When Ca(Ga) in gallium(III) antimonide (GaSb) is calculated with r²SCAN+rVV10, the Bader charge of the Ca atom (defect charge -1) is 1.32 e.
When Ca(B) in cubic boron nitride is calculated with DFT-r2SCAN, the Bader charge of the Ca atom (defect charge -1) is 1.28 e.